DFT results

| Compound | Case | Method | Remark | Smallest bond length d(Hf–O) [Å] | Maximum Hf–O bond length [Å] |
|---|---|---|---|---|---|
| amorphous HfO2 with 6.7 OH per nm² | surface Hf atom (bonded to 6 O; 1.7 Å below the adsorbate-free surface's top heavy atom; one of 3 alike) beside reacted SiH2 (turned into H3OSi (with OH from the slab, on O)), coverage 0.84 per nm² | r2SCAN+rVV10 | one small patch, and a learned potential made the glass; other products may be lower | 2.02 | 2.37 |